Q: What does MACE-MPA-0 (machine-learned potential) give for Sc5Pt4Mg intermetallic in P4/mmm, tetragonal?
A: The E_form is -1.01 eV per atom.

Q: What does SCAN give for WNb3C2N2 in P3m1, trigonal?
A: The E_form is -0.74 eV per atom.